Computed values

When BaYNO (P4/mmm) is calculated with DFT (PBEsol), the B0 is 109 GPa. We ran HSE06+BSE on Ca2V2O7 (P-1) (+3% uniaxial strain along [010]) and found that its binding energy of the lowest Q = 0 exciton is 1.825 eV, its energy of the lowest optically active exciton is 3.492 eV and its refractive index n at 589 nm with electron-hole interaction is 2.121. We ran DFT (r2SCAN) on CsYMgSe3 (Cmcm) and found that its E_f is -1.9 eV per atom. We ran HSE12 on MgAuZn2 (#139) and found that its calculated energy gap is 0.0 eV. We ran AM05 on RuB (P-6m2) (-2% biaxial strain in the (10-10) plane) and found that its volume is 10 Å3/atom. We ran r2SCAN+D4 on SrCd2O3 (#71) and found that its volume is 15 Å3/atom. When Lu2BrClI4 (#6) is calculated with r2SCAN+D3(BJ), the mean Br–neighbor distance (3 nearest neighbors) is 2.886 Å and the mean Cl–neighbor distance (3 nearest neighbors) is 2.790 Å. We ran HSEsol on AlCu (#191) (+1.2% uniaxial deformation along [1-100]) (remark: doubtful: differences from other cells or methods may come from unequal k-meshes, smearings or other settings; without LO-TO splitting) and found that its highest phonon wavenumber at q = 0 (without LO–TO splitting) is 355 cm-1. We ran rVV10 on PbZnSe2 (#160) and found that its electron effective mass is 0.23 m₀. When MoGeO2 (#166) (uniaxial ε_[11-20] = -3%, ε⊥ = 0) is calculated with DFT (PBEsol), the frequency of the lowest Γ-point optical mode (negative values denote imaginary frequencies) is 74.82 cm-1. When NaCaTeI (#160) is calculated with hybrid DFT (HSE06), the calculated energy gap is 3.4 eV. When Cs2Ag2Cd2Te3Se (#5) is calculated with DFT (r2SCAN), the E_f is -0.8 eV per atom.